- clean W(110) surface, reaction HfCl4 → HfCl3* + Cl* at a full inhibitor layer of 1,2-ethanedithiol (bound by ethanedithiol → C2H5S2* + ½ H2; 3.4 per nm²), less one molecule per cell,, simulation cell cross-section 1.48 nm²: r2SCAN+rVV10 (remark: an unconfirmed saddle) interatomic distance between the reacting hafnium and chlorine atoms at the transition state 3.23 angstrom, interatomic distance between the reacting hafnium and tungsten atoms at the transition state 3.29 angstrom, interatomic distance between the reacting chlorine and tungsten atoms at the transition state 2.70 angstrom
- clean Cu(111) surface, reaction HfCl4 → HfCl3* + Cl* at a full inhibitor layer of isopropanol (bound by iPrOH → C3H7O* + ½ H2; 3.4 per nm²), less one molecule per cell,, simulation cell cross-section 1.48 nm²: r2SCAN+rVV10 interatomic distance between the reacting hafnium and chlorine atoms at the transition state 3.46 angstrom, interatomic distance between the reacting chlorine and copper atoms at the transition state 2.34 angstrom
- clean Ru(0001) surface, reaction HfCl4 → HfCl3* + Cl* at a full inhibitor layer of 1,3-diisopropylimidazol-2-ylidene (bound by IiPr → C9H15N2* + ½ H2; 1.9 per nm²), simulation cell cross-section 1.57 nm²: r2SCAN+rVV10 (remark: an unconfirmed saddle; the inhibitors move aside, over an unknown barrier) interatomic distance between the reacting hafnium and chlorine atoms at the transition state 2.94 angstrom, interatomic distance between the reacting hafnium and ruthenium atoms at the transition state 2.53 angstrom, interatomic distance between the reacting chlorine and ruthenium atoms at the transition state 2.62 angstrom